DFT results

1. Cr2(PO4)I in P21/c, monoclinic: r2SCAN+U Cr rms displacement from equilibrium along a, ⟨u_a²⟩^(1/2), at 298 K 0.091 Å, rms vibrational amplitude of Cr in the b direction at 298 K 0.098 Å, Cr c-axis RMS displacement at 298 K 0.074 Å, P rms displacement from equilibrium along a, ⟨u_a²⟩^(1/2), at 298 K 0.070 Å, rms vibrational amplitude of P in the b direction at 298 K 0.069 Å, P c-axis RMS displacement at 298 K 0.059 Å
2. Hf in P6/mmm: DFT-r2SCAN Hf c-axis RMS displacement at 298 K 0.066 Å, u_rms of Hf perpendicular to c at 298 K 0.075 Å
3. Tl4SiS4 in Cc: r2SCAN+rVV10 S rms displacement from equilibrium along a, ⟨u_a²⟩^(1/2), at 298 K 0.168 Å, rms vibrational amplitude of S in the b direction at 298 K 0.167 Å, S c-axis RMS displacement at 298 K 0.167 Å
4. KNaAl2O(AsO4)2 in Pnma, orthorhombic: DFT-r2SCAN Al rms displacement from equilibrium along a, ⟨u_a²⟩^(1/2), at 298 K 0.067 Å, rms vibrational amplitude of Al in the b direction at 298 K 0.065 Å, Al c-axis RMS displacement at 298 K 0.092 Å, As rms displacement from equilibrium along a, ⟨u_a²⟩^(1/2), at 298 K 0.072 Å, rms vibrational amplitude of As in the b direction at 298 K 0.073 Å, As c-axis RMS displacement at 298 K 0.079 Å
5. Ag2MnAlTe4 in I-4: r2SCAN+rVV10 Te c-axis RMS displacement at 298 K 0.148 Å, u_rms of Te perpendicular to c at 298 K 0.145 Å
6. AgCrTeO6 in Cc, monoclinic: DFT-r2SCAN Ag rms displacement from equilibrium along a, ⟨u_a²⟩^(1/2), at 298 K 0.078 Å, rms vibrational amplitude of Ag in the b direction at 298 K 0.085 Å, Ag c-axis RMS displacement at 298 K 0.081 Å, Cr rms displacement from equilibrium along a, ⟨u_a²⟩^(1/2), at 298 K 0.065 Å, rms vibrational amplitude of Cr in the b direction at 298 K 0.065 Å, Cr c-axis RMS displacement at 298 K 0.084 Å
7. Sc2GeSe in R-3m, rhombohedral: DFT-r2SCAN Sc c-axis RMS displacement at 298 K 0.080 Å, u_rms of Sc perpendicular to c at 298 K 0.079 Å, Ge c-axis RMS displacement at 298 K 0.073 Å, u_rms of Ge perpendicular to c at 298 K 0.073 Å, Se c-axis RMS displacement at 298 K 0.076 Å, u_rms of Se perpendicular to c at 298 K 0.076 Å
8. MgMnB2O5 in P-1: r2SCAN+U Mg rms displacement from equilibrium along a, ⟨u_a²⟩^(1/2), at 298 K 0.078 Å, rms vibrational amplitude of Mg in the b direction at 298 K 0.074 Å, Mg c-axis RMS displacement at 298 K 0.073 Å, Mn rms displacement from equilibrium along a, ⟨u_a²⟩^(1/2), at 298 K 0.085 Å, rms vibrational amplitude of Mn in the b direction at 298 K 0.084 Å, Mn c-axis RMS displacement at 298 K 0.077 Å